When Cu2Si (P-62m) is calculated with r²SCAN, the modulus of rigidity (G) is 41 GPa and the E is 113 GPa.

We ran r²SCAN on V_In[0] in indium monosulfide (InS) (Pnnm) and found that its vacancy-induced change in total magnetic moment is 1 μ_B.

We ran r²SCAN on the Mg4TiN4(10-1) surface (P-1) and found that its surface formation energy is 1.44 J m⁻².

We ran r²SCAN+U on the In3VO6(111) surface (Ia-3) (on: cation) (remark: with the NH3 split) and found that its E_ads(NH3) on a metal or metalloid ion is -1.65 eV and its cation-site adsorption energy of H2O relative to that of NH3 is 0.65 eV.

When Bi17W3O34 (P1) is calculated with r²SCAN, the enthalpy of formation is -1.50 eV per atom.

We ran r²SCAN+rVV10 on the Rb2Pb2Te3(100) surface (Pnma) and found that its surface formation energy is 0.34 J m⁻².

We ran r²SCAN on Mg4Ga8BO16 (P1) (nonmagnetic calculation) and found that its calculated band gap Eg is 0.00 eV.

When Y15Ag16BiSe32 (P1) is calculated with HSE06, the cell volume per atom is 25.2 Å^3/atom.

When Sc2Fe3Ir (R-3m) is calculated with r²SCAN, at 300 K with vibrations, the mean atomic volume at T = 300 K (r²SCAN, lattice vibrations included) is 15.41 Å^3/atom.

We ran PBEsol on TaV3C (Pnma) and found that its calculated band gap Eg is 0.00 eV.

We ran r²SCAN on the (010) surface of Cu2ZnGeTe3S (Cm) and found that its surface formation energy is 0.41 J m⁻².

We ran r²SCAN+rVV10 on Pr2N (R-3m) and found that its cell volume per atom is 25.0 Å^3/atom.